[RPBE//rev-vdW-DF2] *MoO2Br2 → *MoO2Br + *Br over Mo(321) (remark: it probably has a faster way to split; only an estimate, as no saddle converged): activation barrier from the adsorbed reactant = 0.18 eV, energy of the transition state relative to the gas-phase reactant = -4.24 eV
[RPBE//rev-vdW-DF2] surface reaction CH3C(C)NC_ads → CH3CC_ads + CN_ads at the Al/Co-terminated (110) surface of CoAl (remark: the program warned about an electronic state): activation barrier from the adsorbed reactant = 0.92 eV
[optB88-vdW//rev-vdW-DF2] Ta(NH2)F5(ads) → Ta(NH2)F4(ads) + F(ads) on ε-TaN(10-11) (N termination) (remark: the same calculation in rev-vdW-DF2 missed its lab check; a bond is so stretched that an adsorbate may be little more than its pieces; the path may not begin at the reactant's pose; the saddle is mainly another motion than the bond's breaking): activation barrier from the adsorbed reactant = 0.14 eV
[rev-vdW-DF2] SiHBr3* → SiBr3* + H* on the Si-terminated Mo3Si(110) surface (remark: this method missed its lab check; the barrier may be too low, as DFT didn't follow the whole path; it probably has a faster way to split): activation barrier from the adsorbed reactant = 0.34 eV, energy of the transition state relative to the gas-phase reactant = -0.27 eV
[rev-vdW-DF2] the reaction CNH* → CN* + H* on Cu(111) (remark: this method missed its lab check): activation barrier from the adsorbed reactant = 0.97 eV
[RPBE//rev-vdW-DF2] dissociation of adsorbed WO(OH)Cl2 into adsorbed WOCl2 and OH on the Si-terminated (112) surface of tetragonal WSi2 (remark: the surface itself rearranges): activation barrier from the adsorbed reactant = 0.05 eV
[optB88-vdW//rev-vdW-DF2] the reaction SiCl2N(CH3)2* → SiClN(CH3)2* + Cl* on Si-terminated C54-TiSi2(111) (remark: the same calculation in rev-vdW-DF2 missed its lab check): activation barrier from the adsorbed reactant = 0.62 eV
[r2SCAN+rVV10//rev-vdW-DF2] Ir(CH2CHCH2)(CO)3* → Ir(CO)3* + CH2CHCH2* over the Si-terminated (011) facet of IrSi (b < a < c) (remark: the same calculation in rev-vdW-DF2 missed its lab check): activation barrier from the adsorbed reactant = 0.35 eV, energy of the transition state relative to the gas-phase reactant = -3.19 eV